DFT results

Zr6Ga2C (space group P2_1/c, no. 14) by r2SCAN -> stiffness coefficient c44 75.6 GPa, stiffness coefficient c55 56.2 GPa, stiffness coefficient c66 50.2 GPa, stiffness coefficient c15 -1.1 GPa, stiffness coefficient c25 1.0 GPa, stiffness coefficient c35 3.3 GPa
Mg3PdIn (space group C2/m, no. 12) by r2SCAN -> Pd 4d contribution to N(EF) in states per eV per Pd atom 0.085, In 5s contribution to N(EF) in states per eV per In atom 0.044, In 5p contribution to N(EF) in states per eV per In atom 0.49
Cu2SnP2 (space group P-3m1, no. 164) by r2SCAN -> shear modulus G 36.0 GPa, E-modulus 95.4 GPa, Poisson's ratio 0.33, mass per unit volume 6.09 g/cm3, inverse volume compressibility 91.3 GPa, A^U 1.6
MnGaICl4 (space group C2/m, no. 12) by r²SCAN+U+rVV10 -> net magnetization 0.00 μB per atom